Formula	Symmetry	Functional	Remark	Electron band mass [m_0]
Mn4SeS3	No. 123	r²SCAN+rVV10	-	1.55
Ac3InO6	R-3	r2SCAN	-	0.39
InSiHS	No. 11	r²SCAN+rVV10	-	0.42
calcite-type zinc(II) carbonate	-	r2SCAN	-	0.69
indium gallium aluminum oxide (In2GaAlO6)	No. 187	r2SCAN	-	0.27
K2AgPBr6	No. 148	r²SCAN+rVV10	-	0.38
CaGa2O2Se2	No. 164	r²SCAN+rVV10	-	0.23
BiGeAsO6	No. 146	r2SCAN	-	0.43
1T-zirconium disulphide	-	r²SCAN+D4	-	0.74
CdZnSi2As4	No. 82	r2SCAN	-	0.11
anatase-type zirconium oxide	-	r2SCAN	-	0.67
Tl2FeIF4	No. 38	r2SCAN	or more	50.00
BiGaTeO6	P-31c	r2SCAN	-	0.48
PIN (Pb2InNbO6)	No. 38	r2SCAN	-	0.97
InGa3AsP3	No. 38	r²SCAN+rVV10	-	0.14
Bi12PoO20	No. 197	r2SCAN	-	0.67